Computed values

DFT (PBEsol) predicts that the (110) niobium mononitride surface [I4_1md] (6.1-Å-thick slab) has an electron affinity of 2.88 eV. DFT-LDA gives the (0001) surface of alpha-quartz SiO2 [P3221] (9.1 Å film) (remark: doubtful: it includes the strain energy of another functional's geometry) a surface energy of 2.64 J/m2. In the lab, SiO2 (quartz, P3121) shows a mean surface energy of 0.78 J/m² (powder). DFT (PBE) gives a (001)-oriented film of hafnium dioxide (thickness ≈ 8 Å, S substituted for the outermost O) a theoretical smallest direct gap of 2.191 eV. r2SCAN meta-GGA gives Al on the Fe site (AlFe) in CaMgFeH6 [F-43m] (1 out of 4) a largest spin moment on one atom of 0.258 μB. EAM (force field) gives TiWCo4 [P-6m2] a bulk modulus of 190 GPa. PET-OMAD-S (machine-learned potential) predicts that the (010) surface of PtPdSi2 [Pmc21] (18.2 Å film) has a surface energy of 2.12 J/m2. DFT (PBE) predicts that neutral antisite In on the Al sublattice (InAl) in In2GaAlO6 [R3] (40-atom simulation cell, with respect to the elemental phases) (remark: doubtful) has a defect formation energy of 3.80 eV. DFT (PBE) gives the (11-20) KGdOSe surface [R3m] (3.8-Å-thick slab) a net moment of 1.75 μB/atom. DFT (PBEsol) predicts that a neutral vacant Bi site (VBi) in bismuth oxysulphide [Fmmm] (25-atom simulation cell, with respect to the elemental phases) has a defect formation energy of 4.94 eV. r2SCAN meta-GGA gives Ta on the Nb site (TaNb) in a sheet of NbWS2Te2 (16.7% Ta-doped) a density of states within about 0.4 eV of the Fermi level of 0.566 states/eV per atom. DFT (PBEsol) gives Hf on the Y site (HfY) in B1 yttrium mononitride (1 out of 16) (remark: doubtful) a substitution energy of -0.72 eV. LDA (VWN) predicts that CdSn2Cl6 [P-31m] has a hole mass (harmonic mean over directions) of 0.670 m_e. SevenNet-l3i5 (machine-learned potential) predicts that a neutral vacant O site (VO) (site 1 of 3) in thortveitite-type indium pyrosilicate (33-atom simulation cell, with respect to the elemental phases) has a defect formation energy of 5.06 eV. DFT (PBE) predicts that a neutral Si vacancy in Ta2Si [Fm-3m] (24-atom cell) has a density of states within about 0.4 eV of the Fermi level of 0.717 states/eV per atom. PBE+D3(BJ) predicts that an isolated sheet of YSbI6 [R3] (thickness of 2 layers) has a theoretical band gap of 2.65 eV. DFT (PBEsol) predicts that an isolated sheet of WSTe (remark: doubtful) has an ionization energy of 5.69 eV. vdW-DF-cx gives disodium triselenide [Cmc2_1] a hole mass (harmonic mean over directions) of 0.683 m_e. HSE06@PBE gives a neutral O vacancy in L-SbOF [Pnma] (24-atom cell) a theoretical widest gap near the Fermi level of 2.248 eV and a theoretical gap between filled and empty levels of 2.248 eV. DFT (PBE) gives ordered ZnTe0.75S0.25 [P-43m] a volume of 26.7 Å³/atom. r2SCAN+D3(BJ) predicts that In on the Sn site (InSn) in SnPtSe4 [P2/m] (1 out of 4) has a density of states within about 0.4 eV of the Fermi level of 0.249 states/eV per atom. DFT (PBEsol) predicts that the (110) barium zinc fluoride surface [Cmc2_1] (8.0-Å-thick slab) has a theoretical smallest direct gap of 4.532 eV. PBE+D3(BJ) gives an isolated sheet of ZnSiCS [R3m] (thickness of 3 layers) a theoretical band gap of 0.00 eV. DFT (PBEsol) predicts that the (11-20) TiTaC2 surface [R-3m] (4.6-Å-thick slab) has a density of states within about 0.2 eV of the Fermi level of 0.506 states/eV per atom. HSE06 hybrid DFT gives the (110) facet of clausthalite (lead(II) selenide) (13.2-Å-thick slab) an electron affinity of 3.58 eV. In the lab, PbSe (Fm-3m) shows an electron affinity of 4.2 eV.